freestanding ZrO₂ membrane with (100) faces and 6 cation layers, derived from the polar oIII polymorph (Pca2_1), P ∥ c, 1 × (O → 2 Cl) per face, 26 Å² cell by r2SCAN+rVV10 (remark: not checked against measurements) → effective coordination number (ECN) in cation layer 1 from the surface, top and bottom averaged 5.5, effective coordination number (ECN) in cation layer 2 from the surface, top and bottom averaged 6.8, effective coordination number (ECN) in cation layer 3 from the surface, top and bottom averaged 6.8
freestanding Hf₀.₅Zr₀.₅O₂ membrane with (011) faces and 8 cation layers, derived from the polar oIII polymorph (Pca2_1), polar c axis, alternating Hf and Zr planes, 1 O per 37 Å² cell on each surface replaced by 2 F apiece, surfaces labeled by the as-cut polarization by r2SCAN+rVV10 (remark: not checked against measurements; the film left that phase as it relaxed, and what it became depends on the search) → effective coordination number (ECoN) of cation layer 1 from the positive polar face 5.7, effective coordination number (ECoN) of cation layer 2 from the positive polar face 6.9, effective coordination number (ECoN) of cation layer 3 from the positive polar face 6.3, effective coordination number (ECoN) of cation layer 4 from the positive polar face 6.4, effective coordination number (ECoN) of cation layer 5 from the positive polar face 6.0, effective coordination number (ECoN) of cation layer 6 from the positive polar face 6.2
unsupported monoclinic θ-Al₂O₃(100) film (C2/m, 6 cation layers), 2 HF adsorbed per side per 33 Å², (2×1) surface unit cell, indices of the 11.8 × 2.9 × 5.6 Å bulk cell by r2SCAN+rVV10 (remark: not checked against measurements) → effective coordination number (ECN) in cation layer 1 from the surface, top and bottom averaged 4.6, effective coordination number (ECN) in cation layer 2 from the surface, top and bottom averaged 4.9, effective coordination number (ECN) in cation layer 3 from the surface, top and bottom averaged 4.9
substrate-free HfO₂ film 5 cation layers thick, cut parallel to the (101) plane of the tetragonal P42/nmc crystal, each surface loses 2 O per 45 Å² cell and gains 2 F per O lost, hkl referred to a 3.6 × 3.6 × 5.2 Å cell by r2SCAN+rVV10 (remark: not checked against measurements; it may have no barrier to the lower form; only metastable) → effective coordination number (ECN) in cation layer 1 from the surface, top and bottom averaged 5.5, effective coordination number (ECN) in cation layer 2 from the surface, top and bottom averaged 6.2, effective coordination number (ECN) in cation layer 3 from the surface, top and bottom averaged 6.4
(11-20) slab in vacuum with 10 cation layers cleaved from bulk wurtzite ZnO (space group P6_3mc), exchange of one O for 2 F on both faces, 1 per face per 29 Å² cell by r2SCAN+rVV10 (remark: not checked against measurements) → effective coordination number (ECN) in cation layer 1 from the surface, top and bottom averaged 3.4, effective coordination number (ECN) in cation layer 2 from the surface, top and bottom averaged 4.0, effective coordination number (ECN) in cation layer 3 from the surface, top and bottom averaged 4.0, effective coordination number (ECN) in cation layer 4 from the surface, top and bottom averaged 4.0, effective coordination number (ECN) in cation layer 5 from the surface, top and bottom averaged 4.0
unsupported slab model of β-Ga₂O₃(001) built from 6 cation layers of the C2/m crystal, 2 NH₃ adsorbed per side per 37 Å², (2×1) surface unit cell, indices of the 12.2 × 3.0 × 5.8 Å bulk cell by r2SCAN+rVV10 (remark: not checked against measurements; sensitive to the arrangement of H) → CN_eff (cation layer 1 from the higher-E_vac side) 4.9, CN_eff (cation layer 2 from the higher-E_vac side) 4.9, CN_eff (cation layer 3 from the higher-E_vac side) 4.9, CN_eff (cation layer 4 from the higher-E_vac side) 4.9, CN_eff (cation layer 5 from the higher-E_vac side) 4.9, CN_eff (cation layer 6 from the higher-E_vac side) 4.9
(0001) slab in vacuum with 2 cation layers cleaved from bulk wurtzite GaN (space group P6_3mc), OH⁻/H⁺ adsorbed on the positive/negative polar surface, 3 of each per 2×2 supercell of area 35 Å² by r2SCAN+rVV10 (remark: not checked against measurements) → effective coordination number (ECoN) of cation layer 1 from the positive polar face 3.9, effective coordination number (ECoN) of cation layer 2 from the positive polar face 3.9
substrate-free TiO₂ film (tetragonal rutile, P42/mnm) with (110) orientation and 3 layers of cations, pristine surface by r2SCAN+rVV10 (remark: not checked against measurements) → effective coordination number (ECN) in cation layer 1 from the surface, top and bottom averaged 5.1, effective coordination number (ECN) in cation layer 2 from the surface, top and bottom averaged 5.8